The (010) surface of Ag2TlAsS4 [No. 23] (13.6 Å thick) was studied in WC (remark: doubtful: it includes the strain energy of another functional's geometry), where its surface formation energy equals 0.21 J m-2.

Within r²SCAN, a neutral Sb-on-Ga antisite (site 4 of 7) in Ga7P6Sb [R3m] (42-atom cell) is found to have a theoretical energy gap between occupied and unoccupied states of 0.205 eV.

the Co-Pd-Ni compound Co2Pd2Ni3 [No. 44] was studied in r²SCAN+rVV10, where its theoretical energy band gap equals 0.00 eV.

Within GW (G₀W₀@r²SCAN), SrSc2TiO6 [Pmn21] is found to have a theoretical widest DOS gap near the Fermi level EF of 5.173 eV and a theoretical energy gap between occupied and unoccupied states of 5.173 eV.

Within HSE06+D3(BJ), a Ga_Ta center in tantalum sulfide TaS2 [No. 166] (on 1 of 8 sublattice sites) is found to have a density of states N(E) averaged over approximately EF ± 0.4 eV of 0.325 states/eV per atom.

Within GGA-PBEsol, the (010) surface of beryllium zinc sulfide BeZnS2 [No. 8] (5.4 Å thick) is found to have a surface formation energy of 0.64 J m-2.

Within AM05, the (100) surface of Ca2AgCu2 [C2/c] (14.2 Å film) (remark: doubtful: it includes the strain energy of another functional's geometry) is found to have a surface formation energy of 0.99 J m-2.

The (100) surface of FeRh2Co [I-4m2] (7.3 Å film) was studied in BLYP, where its total magnetic moment per atom equals 1.32 Bohr magnetons per atom.

The (001) surface of Nb-Pt-Pd compound NbPt2Pd6 [No. 12] (11.8 Å thick) was studied in HSE, where its vacuum work function equals 4.95 eV.

Au substituting for Mg in MgO2 [Pa-3] (1 in 16) was studied in WC (remark: doubtful: it includes the strain energy of another functional's geometry), where its substitution energy E_sub equals 7.60 eV.

A (110)-cut slab of Y-Ru-Cu compound Y5RuCu4 (around 7 Å in thickness) was studied in GGA-PBEsol, where its vacuum work function equals 3.41 eV.

Within r²SCAN, the V-Ru-Zn compound V5Ru6Zn [No. 65] is found to have a density of states N(E) averaged over approximately EF ± 0.4 eV of 1.019 states/eV per atom.